* clean Al(111), reaction TiCl3* → TiCl2* + Cl* (further dissociation; following TiCl4 → TiCl3* + Cl*; the grafted Ti is bonded to three Al of the surface), 1.10 nm² cell: r2SCAN+rVV10 d(Ti–Cl) at the TS (bond cleaved) 3.36 Å, lower bound on ν‡ (imaginary mode, absolute value) 61 1/cm